We ran r²SCAN with independent particles and HSE06's gap on Ag₂BaGeS₄ in I4̄2m, no. 121 (gap: HSE06, wavelength: 589, thickness: 500) and found that its spread of the onset of absorption between polarisations is 0.24 eV, its absorption coefficient at 589 nm is 0.00 per μm, its limiting solar efficiency of a film 500 nm thick is 3.2 % and its electronic permittivity by independent particles is 5.73.

When MnSr₂Cl₆ in P2₁/c, no. 14 is calculated with r²SCAN+U, the bulk modulus is 28 GPa.

When W₂CuYBa₄O₁₂ in P4/mmm, no. 123 is calculated with r2SCAN, the shear modulus is 62 GPa and the Young's modulus is 161 GPa.

When the (010) surface of Zr3AlN in Cmcm is calculated with the study of adsorption in HSE06 (starting from r²SCAN's structures), the adsorption energy of H by HSE06 is -0.644 eV.

When the (213̄2) surface plane of Al₅Sr in P6/mmm, no. 191 is calculated with r²SCAN+rVV10, the work function is 3.72 eV.

When a neutral Se vacancy in Cd4BeSe5 in I-4 is calculated with r²SCAN+rVV10, the change of the net moment by a vacancy is 0.00 μB.

We ran HSE06 on SiS₄O₁₄ in P2₁/c, no. 14 and found that its calculated least direct gap is 7.40 eV.

We ran r²SCAN+rVV10 on In₃AuP₂Te₂ in P4̄m2, no. 115 and found that its shear modulus is 21 GPa and its Young's modulus is 56 GPa.

When the (100) surface plane of Zr₈O₃N in C2/m, no. 12 is calculated with r2SCAN, the work function is 3.22 eV.

We ran r2SCAN on a neutral Ga vacancy in CaPtGa2 in Cmcm (Ga-rich) and found that its formation energy is 1.59 eV.

When Zn₂TiGe in P4/mmm, no. 123 is calculated with r2SCAN, the volume is 14.7 Å³/atom.

We ran the study of adsorption in HSE06+D4 (starting from r²SCAN's structures) on the (110) surface of Gd3FeO6 in Cmc21 and found that its adsorption energy of CO by HSE06+D4 is -0.33 eV.

When Mn2Ga3 in Cmmm is calculated with r2SCAN, the formation energy is -0.17 eV/atom.

When the (112) surface of SrPt2InGe in P4/nmm is calculated with r2SCAN, the work function is 3.72 eV.

We ran r2SCAN on Sr2CuInO3S in P4/nmm and found that its bulk modulus is 93 GPa.

We ran r2SCAN on Y2GaP in Cmcm and found that its volume is 23.6 Å³/atom.

When interstitial Mg in Y4ZnSi3 in Pmm2 is calculated with r2SCAN (remark: with one Zn atom pushed out of its site, with the framework broken), the binding energy of one added Mg atom is -2.09 eV.

When AlNi₂Lu₂ in Immm, no. 71 is calculated with r2SCAN, the net magnetic moment is 0.00 μB/atom.

We ran r2SCAN on FeNiS₄ in P2₁/c, no. 14 and found that its density is 4.73 g/cm³, its energy above competing phases is 15 meV/atom and its cohesive energy is 3.96 eV/atom.

We ran r²SCAN+rVV10 on Li4Ba3Bi4 in Immm and found that its elongation of the equilibrium shape is 1.01, its flatness of the equilibrium shape is 1.106, its share of the equilibrium shape on its main form of face is 29 %, its mean surface energy of the equilibrium shape is 0.64 J/m², its formation energy of a 5 nm particle is -0.800 eV per atom and its sphericity of the equilibrium shape is 0.95.

We ran r²SCAN+rVV10 on K₂GeTe₅ in I4/mcm, no. 140 and found that its formation energy is -0.58 eV/atom.

When TaZrN₂ in P4/mmm, no. 123 is calculated with r²SCAN+rVV10, the net magnetic moment is 0.00 μB/atom.

We ran r²SCAN+rVV10, against HSE06's band edges on the point defect B_{Si} in SiSeS in P2₁/c, no. 14 and found that its defect's deepest level, from the nearer band edge is 1.02 eV and its dopant acceptor level above the valence-band top is 1.02 eV.

When CuVP₂O₈ in P1̄, no. 2 is calculated with r²SCAN+U+rVV10, the largest atomic moment is 0.81 μB, the magnetisation is 0.00 T and the lead of parallel spins over the best other order is -19 meV per magnetic atom.

We ran r2SCAN on the (312) surface of Hf2Ge in I4/mcm and found that its surface energy is 2.14 J/m2.

When the (101̄4) surface plane of Be₂MnSi in R3m, no. 160 is calculated with PBEsol, the surface energy is 1.84 J/m2.

We ran r²SCAN+rVV10 on Dy3Hg4Cd in R-3m and found that its density is 12.34 g/cm³, its energy above competing phases is 17 meV/atom and its states at Fermi level is 0.43 per eV per atom.

When PtErP in P6̄m2, no. 187 is calculated with r2SCAN, the density is 11.76 g/cm³, the energy above competing phases is -69 meV/atom and the states at Fermi level is 0.34 per eV per atom.

We ran G0W0@r²SCAN (with r²SCAN's spin-orbit coupling added) on BiKO₂ in C2/c, no. 15 and found that its calculated least direct gap by G0W0 with spin-orbit coupling is 3.38 eV and its calculated excess of the least direct gap over the band gap by G0W0 with spin-orbit coupling is 0.00 eV.

We ran the study of doping limits (r²SCAN, against HSE06's band edges) on Al₂Sr₂O₅ in Ima2, no. 46 and found that its n-type doping limit below the conduction-band bottom is 0.85 eV.

We ran r2SCAN on Ni₄Y₃Si₄ in Immm, no. 71 and found that its mean energy of a set of vacancies is 1.99 eV.

We ran r²SCAN+U on Mn₂₃ZnF₄₈ in P1, no. 1 and found that its largest atomic moment is 4.24 μB, its magnetisation is 0.06 T and its lead of parallel spins over the best other order is -17 meV per magnetic atom.